Task: estimate the HSE06 result for ordered Mg0.75Hg0.25S (#215).
Answer: ΔE_f -1.2 eV per atom

Q: What does HSE06, on the structure from r2SCAN+rVV10, of the electrons alone, at long wavelengths give for wurtzite zinc telluride?
A: The refractive index n (HSE06) is 2.682 and the Δn (HSE06) is 0.030.
In experiments on ZnTe (cubic (-43m), F-43m), the refractive index is 2.91 (at 700 nm).

Task: estimate the r2SCAN result for Mg2GeO4 (magnesium orthogermanate) (#164).
Answer: shear modulus 68 GPa and E 172 GPa
Measurements on Mg2GeO4 (spinel, Fd-3m) find a shear modulus of 110 GPa (single crystal, 298 K).

Q: What does r2SCAN give for InHf4N3 (#194)?
A: The ΔE_f is -1.6 eV per atom.

Q: What does r2SCAN give for Ti6N5 (#12)?
A: The ΔE_f is -1.9 eV per atom.

Task: estimate the r2SCAN+rVV10 result for Cs3Au3P2 (#166).
Answer: incompressibility 25 GPa

Task: estimate the r2SCAN result for the (331) face of TaV3 (#225).
Answer: WF 4.0 eV

Task: estimate the r2SCAN result for Cu2InGaTeS3 (#1).
Answer: cell volume per atom 22 Å³/atom

Task: estimate the r2SCAN result for the (10-11) face of Ba3MoN3 (#176).
Answer: surface energy γ 0.6 J/m2

Q: What does r2SCAN+rVV10 give for Th4GeAs3 (#221)?
A: The ρ_calc is 9.36 g/cm^3, the E_hull (compound itself excluded from the hull) is -3 meV atom⁻¹, the cohesive energy per atom is 6.25 eV per atom and the N(E_F) is 0.50 per eV per atom.

Q: What does Meep, on r2SCAN+rVV10 with the gap of HSE06 give for TiV2O4 (Fd-3m)?
A: The wire-grid PER at 193 nm is 5.0 dB and the wire grid polarizer transmission (193 nm) is 72 %.

Task: estimate the r2SCAN+U result for LaCu7O12 (#204).
Answer: cell volume per atom 10 Å³/atom